First-principles data

We ran DFT-r2SCAN on AgCl [P3m1, no. 156] and found that its net magnetic moment μ is 0.00 μ_B/atom. We ran DFT-r2SCAN on TaNb2C3 [P6_3/mmc, no. 194] and found that its net magnetic moment μ is 0.00 μ_B/atom. When HfWS [P4/nmm, no. 129] is calculated with r²SCAN+rVV10, the net magnetic moment μ is 0.00 μ_B/atom. When Mo6Cr2CN [Fm-3m] is calculated with DFT-r2SCAN, the net magnetic moment μ is 0.00 μ_B/atom. When SrLa2Zn3Sn3 [P-6m2, no. 187] is calculated with DFT-r2SCAN, the net magnetic moment μ is 0.00 μ_B/atom. When Li2MgSn [F-43m, no. 216] is calculated with DFT-PBE, the net magnetic moment μ is 0.00 μ_B/atom. We ran DFT-r2SCAN on SiAsH [R-3, no. 148] and found that its net magnetic moment μ is 0.00 μ_B/atom. We ran DFT-r2SCAN on ThSe2S [Pnma, no. 62] and found that its net magnetic moment μ is 0.00 μ_B/atom. When NiCuBeSi [P4/nmm, no. 129] is calculated with DFT-r2SCAN, the net magnetic moment μ is 0.00 μ_B/atom. We ran r²SCAN+U on LaMn2AsF4 [P3m1, no. 156] and found that its net magnetic moment μ is 0.00 μ_B/atom. We ran DFT-r2SCAN on YBO3 [Cm, no. 8] and found that its net magnetic moment μ is 0.00 μ_B/atom. We ran r²SCAN+rVV10 on Cs3As [P6_3cm, no. 185] and found that its net magnetic moment μ is 0.00 μ_B/atom.